Relaxed structures from a DFT study of W on Si's site at the perfect screw dislocation in Si (Fd-3m)

They can include metastable forms and reference structures, such as a clean host or a free molecule. Learned potentials proposed many of the starting structures, and made any amorphous part.

The defect in the dipole's cell (Si575W, net moment 2 μB), relaxed in r2SCAN:
576
Lattice="20.3435 -18.8596 1.9249 19.8426 18.8596 -1.9245 0 0 15.3992" pbc="T T T"
Si 28.894 9.816 -0.951
Si 13.284 8.971 -0.684
Si 26.66 9.077 -0.727
Si 13.281 6.614 -0.626
Si 24.412 13.01 -0.568
Si 17.766 5.878 -0.461
Si 24.44 5.936 -0.534
Si 19.985 6.684 -0.451
Si 19.975 9.041 -0.487
Si 15.505 9.776 -0.544
Si 22.197 9.846 -0.531
Si 15.499 12.134 -0.502
Si 22.189 12.205 -0.476
Si 17.719 12.935 -0.43
Si 17.794 3.523 -0.327
Si 17.7 15.291 -0.297
Si 19.911 16.106 -0.282
Si 39.041 0.378 0.03
Si 19.849 18.457 -0.032
Si 5.596 0.441 0.082
Si 26.708 -2.694 0.329
Si 28.786 0.52 0.295
Si 13.509 -2.811 0.35
Si 5.488 2.785 0.356
Si 34.521 3.464 0.403
Si 32.303 2.637 0.529
Si 11.323 -3.701 0.64
Si 7.72 3.509 0.603
Si 11.31 -6.02 0.716
Si 7.713 5.883 0.695
Si 29.135 -6.693 0.807
Si 30.021 6.667 0.855
Si 30.025 9.027 0.925
Si 9.058 -6.685 1.046
Si 9.928 6.653 1.042
Si 9.932 9.016 0.958
Si 31.313 -5.863 1.232
Si 27.77 5.999 1.176
Si 12.165 9.764 1.199
Si 25.549 9.851 1.246
Si 12.206 2.679 1.343
Si 27.763 3.678 1.252
Si 14.412 5.847 1.345
Si 25.546 12.216 1.307
Si 6.763 -2.664 1.38
Si 16.635 6.647 1.439
Si 23.327 6.711 1.405
Si 16.628 9.004 1.396
Si 23.32 9.068 1.377
Si 18.848 9.808 1.438
Si 14.381 12.919 1.413
Si 4.543 -3.487 1.506
Si 25.567 2.813 1.513
Si 14.428 3.488 1.486
Si 21.107 5.906 1.481
Si 18.838 12.163 1.487
Si 21.056 12.969 1.474
Si 31.035 -3.507 1.647
Si 10.286 -0.549 1.598
Si 18.919 2.738 1.631
Si 21.131 3.549 1.607
Si 21.025 15.323 1.616
Si 33.385 -2.839 1.656
Si 25.485 0.46 1.804
Si 33.426 -0.488 1.873
Si 16.784 -0.43 1.945
Si 23.332 -0.378 1.89
Si 35.661 0.34 1.946
Si 2.196 0.417 1.913
Si 12.406 0.355 1.875
Si 18.991 0.387 1.891
Si 6.676 -0.339 2.028
Si 19.148 -16.129 2.191
Si 21.361 -15.314 2.206
Si 21.288 -3.539 2.188
Si 27.903 -3.55 2.2
Si 16.836 -2.783 2.172
Si 23.503 -2.722 2.21
Si 21.342 -12.959 2.331
Si 19.09 -6.701 2.326
Si 21.309 -5.894 2.33
Si 14.624 -3.588 2.281
Si 35.641 2.689 2.282
Si 4.364 3.577 2.282
Si 16.881 -12.224 2.375
Si 23.56 -12.159 2.401
Si 16.876 -9.864 2.421
Si 23.555 -9.804 2.426
Si 19.098 -9.059 2.374
Si 14.634 -5.943 2.413
Si 14.658 -13.03 2.47
Si 25.758 -6.663 2.48
Si 10.156 -2.772 2.507
Si 12.417 -9.091 2.624
Si 25.775 -9.01 2.559
Si 12.419 -6.742 2.628
Si 27.983 -5.888 2.647
Si 8.815 2.868 2.65
Si 31.164 3.478 2.573
Si 31.159 5.844 2.705
Si 28.847 0.54 2.823
Si 8.711 0.562 2.928
Si 28.896 9.829 2.904
Si 7.936 -5.866 3.038
Si 11.062 5.851 3.036
Si 32.507 -6.744 3.119
Si 28.923 2.855 3.089
Si 26.666 9.073 3.149
Si 7.947 -3.497 3.155
Si 11.063 3.484 3.176
Si 13.287 6.635 3.23
Si 26.669 6.714 3.161
Si 13.282 8.996 3.171
Si 24.443 5.936 3.327
Si 15.508 9.782 3.307
Si 22.193 9.84 3.318
Si 15.5 12.138 3.346
Si 24.409 13 3.271
Si 24.462 3.582 3.446
Si 17.759 5.871 3.387
Si 19.979 6.679 3.396
Si 19.972 9.035 3.361
Si 22.187 12.198 3.372
Si 17.719 12.941 3.422
Si 34.721 -3.581 3.47
Si 3.392 -2.718 3.489
Si 15.566 2.7 3.469
Si 17.783 3.514 3.518
Si 36.934 -2.784 3.565
Si 22.252 2.769 3.552
Si 17.694 15.297 3.562
Si 19.904 16.108 3.578
Si 26.771 -0.279 3.658
W 29.638 -2.959 3.805
Si 3.24 -0.377 3.827
Si 20.108 -0.401 3.843
Si 36.873 -0.431 3.805
Si 15.607 0.358 3.819
Si 22.299 0.417 3.811
Si 39.08 0.386 3.848
Si 19.83 18.459 3.843
Si 13.382 -0.458 3.923
Si 32.452 0.32 3.918
Si 5.406 0.437 3.9
Si 22.496 -16.092 4.103
Si 18.019 -15.354 4.149
Si 17.958 -3.568 4.111
Si 20.171 -2.753 4.081
Si 17.976 -5.923 4.245
Si 24.739 -3.502 4.155
Si 13.492 -2.803 4.2
Si 26.985 -2.604 4.201
Si 5.475 2.796 4.207
Si 18.004 -12.994 4.279
Si 24.693 -12.928 4.329
Si 20.226 -12.183 4.265
Si 20.223 -9.823 4.301
Si 22.448 -9.017 4.338
Si 15.758 -6.726 4.325
Si 22.444 -6.655 4.279
Si 30.34 -0.61 4.274
Si 34.509 3.475 4.268
Si 13.543 -12.242 4.441
Si 15.76 -9.083 4.361
Si 24.678 -5.86 4.37
Si 32.285 2.66 4.418
Si 26.917 -12.144 4.497
Si 13.542 -9.889 4.502
Si 26.922 -9.786 4.503
Si 11.26 -3.525 4.454
Si 7.66 3.687 4.488
Si 11.267 -5.9 4.552
Si 7.674 6.007 4.56
Si 29.153 -9.017 4.741
Si 29.174 -6.644 4.657
Si 30.026 6.651 4.695
Si 9.935 9.037 4.806
Si 30.023 9.015 4.768
Si 9.052 -6.667 4.904
Si 9.925 6.676 4.884
Si 31.434 -5.98 5.035
Si 27.812 5.881 5.037
Si 31.628 -3.649 5.088
Si 27.829 3.504 5.134
Si 12.167 9.775 5.074
Si 25.533 9.873 5.092
Si 6.771 -2.696 5.201
Si 12.215 2.65 5.221
Si 14.411 5.834 5.194
Si 16.628 9.001 5.246
Si 23.314 9.07 5.229
Si 25.53 12.227 5.16
Si 4.549 -3.502 5.345
Si 14.435 3.471 5.341
Si 21.1 5.909 5.33
Si 16.634 6.642 5.29
Si 23.318 6.713 5.255
Si 18.851 9.807 5.288
Si 18.843 12.164 5.336
Si 14.394 12.911 5.276
Si 21.063 12.973 5.323
Si 8.69 0.533 5.449
Si 25.593 2.792 5.368
Si 33.741 -2.781 5.457
Si 18.91 2.739 5.476
Si 21.123 3.553 5.453
Si 21.037 15.329 5.466
Si 25.706 0.449 5.635
Si 6.572 -0.371 5.733
Si 16.781 -0.432 5.746
Si 23.484 -0.373 5.731
Si 33.68 -0.426 5.738
Si 18.971 0.387 5.714
Si 2.194 0.415 5.812
Si 35.844 0.378 5.794
Si 12.301 0.324 5.869
Si 19.166 -16.123 6.032
Si 21.379 -15.313 6.049
Si 21.335 -3.529 6.016
Si 16.83 -2.783 6.01
Si 23.576 -2.72 6.036
Si 14.619 -3.593 6.125
Si 35.686 2.715 6.122
Si 4.359 3.574 6.137
Si 21.357 -12.957 6.177
Si 16.882 -12.216 6.228
Si 19.103 -9.05 6.225
Si 19.099 -6.693 6.177
Si 21.321 -5.884 6.18
Si 14.659 -13.023 6.331
Si 23.577 -12.153 6.25
Si 16.88 -9.857 6.272
Si 23.573 -9.796 6.276
Si 25.804 -6.653 6.336
Si 14.634 -5.948 6.253
Si 28.113 -3.509 6.302
Si 12.41 -9.089 6.445
Si 25.803 -9.015 6.406
Si 12.41 -6.731 6.429
Si 8.823 2.756 6.355
Si 28.034 -5.872 6.518
Si 10.161 -2.882 6.5
Si 31.13 3.482 6.455
Si 31.14 5.851 6.564
Si 28.893 9.815 6.747
Si 10.267 -0.577 6.776
Si 30.39 -0.525 6.754
Si 7.917 -5.862 6.897
Si 30.359 -2.852 6.898
Si 11.044 5.851 6.877
Si 32.515 -6.732 7.019
Si 7.913 -3.496 7.035
Si 11.031 3.482 6.997
Si 26.659 6.725 6.961
Si 13.287 8.967 7.02
Si 26.659 9.074 6.969
Si 28.925 2.76 7.093
Si 13.282 6.612 7.075
Si 24.41 13.01 7.133
Si 17.764 5.88 7.24
Si 24.443 5.929 7.165
Si 19.983 6.686 7.25
Si 19.973 9.043 7.215
Si 15.508 9.771 7.16
Si 22.195 9.848 7.171
Si 15.507 12.127 7.204
Si 22.185 12.206 7.228
Si 3.412 -2.72 7.333
Si 15.582 2.71 7.327
Si 24.458 3.573 7.287
Si 17.724 12.934 7.275
Si 34.769 -3.598 7.379
Si 22.246 2.764 7.388
Si 17.793 3.525 7.372
Si 17.716 15.288 7.431
Si 19.921 16.105 7.435
Si 36.959 -2.78 7.457
Si 32.429 0.348 7.627
Si 22.297 0.409 7.607
Si 13.57 -0.451 7.739
Si 3.37 -0.376 7.686
Si 20.089 -0.402 7.663
Si 26.689 -0.356 7.68
Si 36.878 -0.429 7.709
Si 15.735 0.367 7.659
Si 39.066 0.389 7.725
Si 19.851 18.457 7.673
Si 5.595 0.441 7.781
Si 17.963 -3.563 7.947
Si 20.183 -2.753 7.908
Si 22.49 -16.091 7.963
Si 18.05 -15.33 7.991
Si 24.691 -3.501 8.031
Si 13.503 -2.811 8.047
Si 28.793 0.552 8.048
Si 18.02 -12.978 8.125
Si 20.238 -12.175 8.109
Si 20.23 -9.82 8.147
Si 22.449 -6.659 8.126
Si 17.971 -5.919 8.091
Si 26.922 -2.683 8.134
Si 5.487 2.785 8.055
Si 34.537 3.483 8.105
Si 24.692 -12.93 8.188
Si 15.755 -9.081 8.211
Si 22.452 -9.016 8.184
Si 15.75 -6.723 8.174
Si 24.674 -5.858 8.213
Si 32.32 2.669 8.239
Si 13.529 -12.229 8.294
Si 13.527 -9.865 8.349
Si 11.319 -3.701 8.337
Si 7.719 3.508 8.302
Si 26.908 -12.13 8.396
Si 26.913 -9.78 8.384
Si 11.308 -6.02 8.415
Si 7.712 5.882 8.395
Si 29.154 -6.674 8.525
Si 29.148 -9.037 8.605
Si 30.019 6.672 8.554
Si 30.025 9.03 8.624
Si 9.056 -6.686 8.744
Si 9.927 6.652 8.743
Si 9.928 9.015 8.662
Si 31.368 -5.917 8.896
Si 27.766 6.008 8.876
Si 12.161 9.761 8.901
Si 25.549 9.85 8.943
Si 31.37 -3.551 9.01
Si 12.205 2.68 9.042
Si 27.757 3.69 8.954
Si 14.409 5.85 9.049
Si 25.546 12.215 9.006
Si 6.758 -2.665 9.083
Si 16.633 6.648 9.142
Si 23.327 6.71 9.101
Si 16.624 9.005 9.104
Si 23.32 9.067 9.076
Si 18.845 9.809 9.143
Si 14.378 12.911 9.116
Si 4.537 -3.487 9.212
Si 25.572 2.796 9.217
Si 14.426 3.491 9.188
Si 21.108 5.904 9.178
Si 18.832 12.164 9.197
Si 21.051 12.97 9.179
Si 33.593 -2.803 9.271
Si 10.285 -0.549 9.297
Si 18.918 2.737 9.327
Si 21.131 3.546 9.301
Si 21.018 15.323 9.336
Si 25.504 0.435 9.512
Si 33.488 -0.456 9.562
Si 16.783 -0.43 9.639
Si 23.34 -0.38 9.591
Si 2.198 0.416 9.615
Si 12.405 0.355 9.574
Si 18.99 0.386 9.583
Si 35.709 0.361 9.641
Si 6.672 -0.34 9.729
Si 19.162 -16.119 9.889
Si 21.372 -15.304 9.904
Si 21.296 -3.539 9.869
Si 16.836 -2.784 9.857
Si 23.513 -2.724 9.893
Si 21.351 -12.949 10.029
Si 19.094 -6.698 10.022
Si 21.313 -5.892 10.024
Si 14.623 -3.588 9.973
Si 35.66 2.706 9.981
Si 4.362 3.573 9.982
Si 16.888 -12.214 10.074
Si 23.569 -12.147 10.101
Si 16.88 -9.858 10.119
Si 23.569 -9.789 10.127
Si 19.102 -9.054 10.071
Si 14.634 -5.943 10.11
Si 14.666 -13.016 10.17
Si 25.795 -6.626 10.189
Si 28.059 -3.49 10.214
Si 10.156 -2.773 10.207
Si 12.417 -9.09 10.322
Si 25.789 -8.982 10.262
Si 12.419 -6.741 10.325
Si 8.814 2.866 10.349
Si 31.158 3.489 10.277
Si 28.03 -5.858 10.378
Si 31.155 5.852 10.406
Si 28.799 0.572 10.548
Si 8.709 0.561 10.627
Si 28.896 9.83 10.604
Si 7.936 -5.866 10.737
Si 11.06 5.849 10.737
Si 32.508 -6.748 10.832
Si 28.908 2.878 10.801
Si 26.665 9.076 10.849
Si 7.948 -3.497 10.855
Si 11.062 3.482 10.876
Si 13.281 6.642 10.935
Si 26.664 6.72 10.861
Si 13.27 9.008 10.883
Si 30.246 -2.781 10.953
Si 24.441 5.935 11.023
Si 15.498 9.787 11.013
Si 22.194 9.84 11.016
Si 24.41 12.999 10.971
Si 24.456 3.581 11.138
Si 17.759 5.87 11.087
Si 19.98 6.677 11.094
Si 19.973 9.033 11.061
Si 15.481 12.144 11.062
Si 22.187 12.196 11.072
Si 17.702 12.943 11.131
Si 34.695 -3.595 11.202
Si 3.387 -2.72 11.2
Si 15.566 2.699 11.167
Si 22.246 2.77 11.247
Si 17.783 3.513 11.216
Si 36.911 -2.787 11.286
Si 17.646 15.298 11.293
Si 19.872 16.105 11.294
Si 26.754 -0.331 11.394
Si 3.237 -0.379 11.532
Si 20.099 -0.4 11.536
Si 36.874 -0.433 11.515
Si 15.608 0.356 11.516
Si 22.288 0.42 11.502
Si 13.383 -0.459 11.62
Si 32.492 0.35 11.598
Si 5.404 0.434 11.602
Si 39.08 0.383 11.553
Si 19.82 18.455 11.552
Si 22.496 -16.094 11.803
Si 18.034 -15.344 11.847
Si 17.947 -3.57 11.797
Si 20.153 -2.754 11.757
Si 17.973 -5.924 11.939
Si 24.634 -3.49 11.889
Si 13.497 -2.803 11.896
Si 30.372 -0.562 11.871
Si 5.472 2.793 11.908
Si 18.009 -12.988 11.978
Si 24.689 -12.933 12.028
Si 20.229 -12.181 11.964
Si 20.222 -9.824 11.999
Si 22.444 -9.019 12.036
Si 15.756 -6.726 12.022
Si 22.437 -6.661 11.976
Si 26.851 -2.664 11.979
Si 34.519 3.485 11.965
Si 13.543 -12.239 12.141
Si 15.759 -9.083 12.059
Si 24.658 -5.851 12.065
Si 32.297 2.678 12.11
Si 26.911 -12.152 12.197
Si 13.541 -9.887 12.201
Si 26.911 -9.798 12.204
Si 11.263 -3.525 12.152
Si 7.658 3.682 12.189
Si 11.269 -5.9 12.251
Si 7.67 6 12.26
Si 29.145 -6.687 12.374
Si 30.022 6.654 12.397
Si 29.138 -9.045 12.453
Si 9.928 9.022 12.511
Si 30.023 9.017 12.469
Si 9.053 -6.667 12.603
Si 9.922 6.665 12.587
Si 31.39 -6.017 12.738
Si 27.805 5.891 12.741
Si 27.812 3.518 12.84
Si 12.146 9.795 12.786
Si 25.534 9.874 12.793
Si 31.374 -3.702 12.874
Si 6.775 -2.696 12.901
Si 12.216 2.649 12.92
Si 14.411 5.834 12.893
Si 16.627 9.002 12.946
Si 23.315 9.07 12.926
Si 25.533 12.227 12.86
Si 4.555 -3.503 13.046
Si 14.436 3.471 13.04
Si 21.1 5.908 13.029
Si 16.634 6.642 12.989
Si 23.317 6.713 12.952
Si 18.85 9.806 12.986
Si 18.841 12.164 13.035
Si 14.353 12.923 12.985
Si 21.061 12.972 13.021
Si 33.564 -2.82 13.134
Si 8.691 0.532 13.149
Si 25.576 2.798 13.065
Si 18.909 2.738 13.174
Si 21.12 3.553 13.151
Si 21.037 15.329 13.162
Si 25.671 0.456 13.331
Si 33.649 -0.46 13.435
Si 6.573 -0.372 13.434
Si 16.779 -0.434 13.444
Si 23.448 -0.367 13.433
Si 18.968 0.386 13.412
Si 2.187 0.41 13.517
Si 35.816 0.355 13.496
Si 12.304 0.323 13.568
Si 19.165 -16.127 13.734
Si 21.254 -3.535 13.715
Si 16.832 -2.784 13.708
Si 23.452 -2.716 13.73
Si 21.376 -15.317 13.75
Si 14.62 -3.593 13.824
Si 35.671 2.697 13.821
Si 4.354 3.568 13.838
Si 21.353 -12.962 13.878
Si 16.883 -12.215 13.927
Si 19.097 -9.054 13.923
Si 19.087 -6.698 13.875
Si 21.304 -5.891 13.874
Si 14.661 -13.017 14.03
Si 23.572 -12.16 13.95
Si 16.877 -9.857 13.971
Si 23.563 -9.804 13.975
Si 25.779 -6.662 14.027
Si 14.635 -5.948 13.952
Si 28.006 -3.503 14.014
Si 12.41 -9.088 14.145
Si 25.789 -9.023 14.104
Si 12.411 -6.731 14.129
Si 8.824 2.755 14.056
Si 27.998 -5.87 14.216
Si 10.168 -2.883 14.2
Si 31.124 3.476 14.151
Si 31.137 5.847 14.262
Si 30.355 -0.624 14.397
Si 10.27 -0.577 14.475
Si 7.92 -5.862 14.596
Si 11.045 5.847 14.579
Si 32.47 -6.703 14.748
Si 7.92 -3.496 14.735
Si 11.032 3.479 14.698
Si 26.658 6.728 14.666
Si 30.214 -2.926 14.762
Si 28.915 2.747 14.781
Si 3.413 -2.72 15.03
Si 15.584 2.707 15.026
Si 24.449 3.583 14.985
Si 34.595 -3.589 15.11
Si 22.24 2.771 15.091
Si 36.84 -2.79 15.171
Si 32.379 0.303 15.308
Si 22.28 0.417 15.312
Si 13.573 -0.452 15.44
Si 3.371 -0.377 15.386
Si 20.077 -0.401 15.367
Si 36.845 -0.439 15.419
Si 26.649 -0.341 15.368
Si 15.737 0.365 15.36
Si 20.16 -2.752 15.625
Si 22.484 -16.096 15.666
Si 18.038 -15.344 15.692
Si 17.947 -3.564 15.658
Si 24.538 -3.531 15.696
Si 18.011 -12.99 15.825
Si 20.228 -12.186 15.81
Si 20.217 -9.832 15.847
Si 22.421 -6.678 15.824
Si 17.968 -5.921 15.793
Si 24.686 -12.937 15.888
Si 15.753 -9.083 15.912
Si 22.436 -9.032 15.883
Si 15.748 -6.725 15.876
Si 24.637 -5.882 15.903
Si 13.526 -12.233 15.994
Si 13.525 -9.867 16.05
Si 26.902 -12.14 16.094
Si 26.903 -9.793 16.079
Si 29.136 -9.051 16.304
